1. amorphous oxide with a metal composition of In:Ga:Zn = 2:1:2, O atom (bonded to 3 In; 3.25 Å from the defect) at an O vacancy with one H 2.9 Å away (charge -1; as H on metal; the missing O was bonded to 2 Ga and 1 Zn; the metals nearest to the vacant site are In at 2.1 Å, In at 2.1 Å, Zn at 2.2 Å, Zn at 3.3 Å and Ga at 3.4 Å): LAK on r2SCAN geometries (remark: such values missed their lab check; a learned potential made the glass; it may ionize in a larger cell; metals trap two of the electrons, and in HSE06 such forms are almost never as stable as charge +1; includes a lasting rearrangement of the glass) quadrupole coupling C_Q of ¹⁷O 3.45 MHz
2. amorphous oxide with a metal composition of In:Ga:Zn = 1:3:6, O atom (bonded to 1 Ga and 2 Zn; 2.47 Å from the defect) at interstitial H (charge -1; as H on metal; nearest metals In at 1.8 Å, Zn at 1.9 Å, Zn at 2.5 Å, Zn at 3.0 Å and Zn at 3.0 Å): r2SCAN (remark: such values missed their lab check; a learned potential made the glass; usually not the lowest form at this charge) quadrupole coupling C_Q of ¹⁷O 5.53 MHz, field-gradient asymmetry η 0.84
3. a-GaZnO (Ga:Zn = 1:5), O atom (bonded to 2 Ga and 1 Zn; 3.32 Å from the defect) at an O vacancy with one H 2.5 Å away (charge -1; as H on metal; the missing O was bonded to 1 Ga and 3 Zn; the metals nearest to the vacant site are Ga at 1.6 Å, Zn at 1.6 Å, Zn at 1.7 Å, Zn at 2.5 Å and Ga at 3.2 Å): r2SCAN (remark: such values missed their lab check; a learned potential made the glass; metals trap two of the electrons, and in HSE06 such forms are almost never as stable as charge +1) quadrupole coupling C_Q of ¹⁷O 4.92 MHz, field-gradient asymmetry η 0.48
4. amorphous InGaZnO₄ quenched at 3 K/ps, O atom (bonded to 2 Ga and 1 Zn; 3.09 Å from the defect) at an O vacancy with one H 2.2 Å away (charge -1; as H on metal; the missing O was bonded to 2 Ga and 1 Zn; the metals nearest to the vacant site are Ga at 1.6 Å, Ga at 1.6 Å, Zn at 2.1 Å, Ga at 3.2 Å and Zn at 3.4 Å): HSE06 on r2SCAN geometries (remark: such values missed their lab check; a learned potential made the glass; metals trap two of the electrons, and in HSE06 such forms are almost never as stable as charge +1) quadrupole coupling C_Q of ¹⁷O 5.16 MHz
5. a-InZnO (In:Zn = 1:3), O atom (bonded to 4 Zn at 1.96 to 2.05 Å), melt-quench model no. 5, without defects: HSE06 on r2SCAN geometries (remark: such values missed their lab check; a learned potential made the glass) quadrupole coupling C_Q of ¹⁷O -1.58 MHz
6. a-GaZnO (Ga:Zn = 5:1), O atom (bonded to 2 Ga and 1 Zn; 2.42 Å from the defect) (the lower in coupling of 2 such) at interstitial H (charge -1; as a hydroxyl; nearest metals Ga at 2.5 Å, Zn at 2.6 Å, Ga at 2.7 Å, Zn at 2.8 Å and Ga at 3.0 Å): LAK on r2SCAN geometries (remark: such values missed their lab check; a learned potential made the glass; metals trap two of the electrons) quadrupole coupling C_Q of ¹⁷O 4.32 MHz
7. a-InZnO (In:Zn = 1:2), O atom (bonded to 1 In and 3 Zn at 1.93 to 2.47 Å), melt-quench model no. 4, without defects: r2SCAN (remark: such values missed their lab check; a learned potential made the glass) quadrupole coupling C_Q of ¹⁷O -1.71 MHz, field-gradient asymmetry η 0.64
8. a-InGaO (In:Ga = 1:2), O atom (bonded to 1 In and 2 Ga; 2.66 Å from the defect) at an O vacancy (charge +2; the missing O was bonded to 3 Ga; nearest metals Ga at 2.1 Å, Ga at 2.4 Å, Ga at 2.5 Å, In at 3.2 Å and Ga at 3.3 Å): HSE06 on r2SCAN geometries (remark: such values missed their lab check; a learned potential made the glass) quadrupole coupling C_Q of ¹⁷O 5.65 MHz
9. a-GaZnO (Ga:Zn = 1:2), O atom (neighbours Ga at 1.87 Å (which has 4 O), Zn at 1.90 Å (4 O), Zn at 2.03 Å (4 O); 3.64 Å from the defect) at an O vacancy (charge 0; the missing O was bonded to 1 Ga and 2 Zn; nearest metals Zn at 1.3 Å, Ga at 1.6 Å, Zn at 2.2 Å, Zn at 3.4 Å and Ga at 3.4 Å): HSE06 on r2SCAN geometries (remark: such values missed their lab check; a learned potential made the glass) quadrupole coupling C_Q of ¹⁷O 4.62 MHz, field-gradient asymmetry η 0.50
10. amorphous In-Ga oxide (In:Ga = 2:1), O atom (bonded to 3 In and 1 Ga; 3.72 Å from the defect) at interstitial H (charge +1; as a hydroxyl; nearest metals In at 2.3 Å, In at 2.6 Å, In at 2.7 Å, In at 2.7 Å and Ga at 3.0 Å): LAK on r2SCAN geometries (remark: such values missed their lab check; a learned potential made the glass; the sign means little, as η is near 1) quadrupole coupling C_Q of ¹⁷O 2.88 MHz
11. a-InZnO (In:Zn = 5:1), O atom (bonded to 3 In and 1 Zn; 3.72 Å from the defect) at an O vacancy with one H 2.8 Å away (charge -1; as H on metal; the missing O was bonded to 3 In; the metals nearest to the vacant site are In at 1.5 Å, In at 1.9 Å, In at 2.3 Å, In at 2.8 Å and In at 3.4 Å): LAK on r2SCAN geometries (remark: such values missed their lab check; a learned potential made the glass; metals trap two of the electrons, and in HSE06 such forms are almost never as stable as charge +1) quadrupole coupling C_Q of ¹⁷O -2.07 MHz
12. amorphous In-Ga-Zn oxide (In:Ga:Zn = 4:1:1), O atom (bonded to 3 In at 2.08 to 2.13 Å), defect-free, quenched sample 6: HSE06 on r2SCAN geometries (remark: such values missed their lab check; a learned potential made the glass) quadrupole coupling C_Q of ¹⁷O 5.09 MHz